DFT results

In2GaSb2Bi (Imm2), -4.5% uniaxial strain along [001] / DFT (PBEsol) (remark: doubtful) / energy relative to the unstrained structure: 7.178 meV/atom
SrBaTi2O6 (P4/mmm), -1% biaxial strain in the (001) plane / PET-OMat-S (machine-learned potential) / energy relative to the unstrained structure: 2.648 meV/atom / mean in-plane stress σ<sub>∥</sub> (positive = tensile): -3.428 GPa
BaSe3 (P-421m), -3% uniaxial strain along [100] / PET-OMat-S (machine-learned potential) / energy relative to the unstrained structure: 2.237 meV/atom / uniaxial tensile stress (negative in compression): -0.807 GPa
GeSi<sub>2</sub>P<sub>4</sub> (#11), -2.4% (100) biaxial strain / PET-OMat-S (machine-learned potential) / energy relative to the unstrained structure: 8.069 meV/atom / mean in-plane stress σ<sub>∥</sub> (positive = tensile): -2.263 GPa
GeSi<sub>2</sub>O<sub>6</sub> (#21), +1% strain applied along the [100] axis / DFT (PBE) / energy relative to the unstrained structure: 0.509 meV/atom / uniaxial tensile stress (negative in compression): 1.163 GPa
tungsten disulfide (#194), +1.5% strain applied along the [1-100] axis / GFN1-xTB (tight binding) / energy relative to the unstrained structure: 2.248 meV/atom / uniaxial tensile stress (negative in compression): 2.775 GPa
LiAg<sub>3</sub> (#194), +2% (0001) biaxial strain / LDA (VWN) (remark: doubtful: it includes the strain energy of another functional's geometry) / energy relative to the unstrained structure: 13.27 meV/atom
barium disulfide (#15), under biaxial strain of +3% in the (001) plane, other dimensions fixed / PET-OMAD-S+D3(BJ) (machine-learned potential) / energy relative to the unstrained structure: 12.51 meV/atom / mean in-plane stress σ<sub>∥</sub> (positive = tensile): 2.284 GPa
NiSb2 (Pnnm), -0.5% biaxial strain in the (010) plane / PET-MAD-S 1.6 (machine-learned potential) / energy relative to the unstrained structure: 0.552 meV/atom / mean in-plane stress σ<sub>∥</sub> (positive = tensile): -0.814 GPa
Ni9GaAl2 (P4/mmm), +3% uniaxial strain along [100], other dimensions held / SevenNet-l3i5 (machine-learned potential) / energy relative to the unstrained structure: 7.470 meV/atom / uniaxial tensile stress (negative in compression): 6.869 GPa
Pt2CuAl (P4/mmm), +3% uniaxial strain along [110] / MACE-MPA-0 (machine-learned potential) / energy relative to the unstrained structure: 7.745 meV/atom / uniaxial tensile stress (negative in compression): 5.432 GPa
2H-Si<sub>0.5</sub>Ge<sub>0.5</sub>, +2% strain applied along the [1-100] axis / DFT (PBE) / energy relative to the unstrained structure: 3.912 meV/atom / uniaxial tensile stress (negative in compression): 2.846 GPa
CdSn<sub>5</sub>O<sub>6</sub> (#8), -1.5% strain applied along the [100] axis / DFT (LDA) / energy relative to the unstrained structure: 1.104 meV/atom / uniaxial tensile stress (negative in compression): -1.454 GPa
Cu<sub>2</sub>WS<sub>2</sub>Se<sub>2</sub>, 2D sheet, biaxially strained in plane by +1.6% / SevenNet-l3i5 (machine-learned potential) / energy relative to the unstrained structure: 2.805 meV/atom / mean normal membrane stress (tension positive): 0.618 N/m
ordered Sn<sub>0.25</sub>Ge<sub>0.75</sub> (#156), +1.2% strain applied along the [0001] axis / DFT (LDA) / energy relative to the unstrained structure: 1.401 meV/atom / uniaxial tensile stress (negative in compression): 1.478 GPa
h-yttrium orthoferrite (#194), +4.5% (0001) biaxial strain / MACE-MPA-0 (machine-learned potential) (remark: not the ground state) / energy relative to the unstrained structure: 26.33 meV/atom / mean in-plane stress σ<sub>∥</sub> (positive = tensile): 6.991 GPa
B<sub>2</sub>NP (#160), -0.8% (0001) biaxial strain / GFN1-xTB (tight binding) / energy relative to the unstrained structure: 1.725 meV/atom / mean in-plane stress σ<sub>∥</sub> (positive = tensile): -3.912 GPa
mercury telluride (#154), under biaxial strain of +2.25% in the (0001) plane, other dimensions fixed / DFT (PBE) / energy relative to the unstrained structure: 1.491 meV/atom / mean in-plane stress σ<sub>∥</sub> (positive = tensile): 0.429 GPa
WMoCuAl<sub>5</sub> (#123), +0.8% (001) biaxial strain / DFT (PBE) / energy relative to the unstrained structure: 1.819 meV/atom
TlI (Fm-3m), +0.5% biaxial strain in the (001) plane / DFT (PBE) / energy relative to the unstrained structure: 0.242 meV/atom / mean in-plane stress σ<sub>∥</sub> (positive = tensile): 0.169 GPa
ordered SnSe<sub>0.5</sub>Te<sub>0.5</sub> (#123), +2.25% (100) biaxial strain / DFT (LDA) / energy relative to the unstrained structure: 8.896 meV/atom / mean in-plane stress σ<sub>∥</sub> (positive = tensile): 2.196 GPa
tin tetrabromide (#14), +2.25% [010]/[001] shear strain / rev-vdW-DF2 / energy relative to the unstrained structure: 0.264 meV/atom / shear stress component: 0.102 GPa
Sm<sub>2</sub>YCdZn<sub>4</sub> (#166), uniaxial strain ∥ [0001]: -3%, transverse dimensions constant / PET-OMat-S (machine-learned potential) / energy relative to the unstrained structure: 6.619 meV/atom / uniaxial tensile stress (negative in compression): -3.288 GPa
BaSr2Ti3O9 (P4/mmm), +1.5% uniaxial strain along [110] / rigid-ion Morse (force field) / energy relative to the unstrained structure: 2.102 meV/atom / uniaxial tensile stress (negative in compression): 3.599 GPa